Simulation summary

| formula | space group | case | theory | result |
|---|---|---|---|---|
| Gd3Lu2Pt2Pb | I-42m | - | DFT-r2SCAN | crystallographic density Dx 11.39 g/cc; E_compound − E_competing phases 59 meV per atom; E_coh per atom 5.27 eV per atom; total density of states (TDOS) at EF 0.87 per eV per atom |
| Ba3Ag4S5 | P63/mmc | - | r²SCAN+rVV10 | crystallographic density Dx 5.54 g/cc; E_compound − E_competing phases 22 meV per atom; E_coh per atom 4.17 eV per atom |
| Ba2WO5 | Pnma | - | DFT-r2SCAN | crystallographic density Dx 7.28 g/cc; E_compound − E_competing phases -23 meV per atom; E_coh per atom 6.23 eV per atom |
| TlCuBeSe2 | Cmme | - | DFT-r2SCAN | crystallographic density Dx 6.96 g/cc; E_compound − E_competing phases 38 meV per atom; E_coh per atom 3.50 eV per atom |
| Pb6BeI14 | R3 | no spin | rev-vdW-DF2 | crystallographic density Dx 5.76 g/cc |
| RuMo2Se4 | P-1 | - | r²SCAN+rVV10 | crystallographic density Dx 6.81 g/cc; E_compound − E_competing phases -14 meV per atom; E_coh per atom 4.88 eV per atom |
| BaScSn | I4/mmm | - | DFT-r2SCAN | crystallographic density Dx 4.82 g/cc; E_compound − E_competing phases 44 meV per atom; E_coh per atom 3.78 eV per atom |
| LiTiON | P-3m1 | - | r²SCAN+rVV10 | crystallographic density Dx 3.61 g/cc; E_compound − E_competing phases 295 meV per atom; E_coh per atom 5.55 eV per atom |
| CaZnSi3O8 | P-1 | - | DFT-r2SCAN | crystallographic density Dx 3.13 g/cc; E_compound − E_competing phases 4 meV per atom; E_coh per atom 6.01 eV per atom |
| NaBaI3 | R-3 | - | r²SCAN+rVV10 | crystallographic density Dx 3.99 g/cc; E_compound − E_competing phases 80 meV per atom; E_coh per atom 3.31 eV per atom |
| Li4Re4O7SeF16 | Pm | - | r²SCAN+rVV10 | crystallographic density Dx 5.15 g/cc; E_compound − E_competing phases 28 meV per atom; E_coh per atom 4.67 eV per atom |
| BaPbSi2O6 | P21 | - | r²SCAN+rVV10 | crystallographic density Dx 5.35 g/cc; E_compound − E_competing phases 37 meV per atom; E_coh per atom 6.03 eV per atom |